Calculated properties

compound  space group  case  theory  heat of solution of S on N's site [eV]  heat of solution of S on N's site at saturation [eV]  change of volume by one atom of S on N's site [Å³]
Ti5Sn2N3  R-3m  dilute S solute  r²SCAN  -1.31  1.41  11.7
TiNbN2  P4/mmm  dilute S solute  r²SCAN  0.08  2.00  10.9
Ti2SiN  P63/mmc  dilute-limit S incorporation  r²SCAN  0.23  2.33  11.5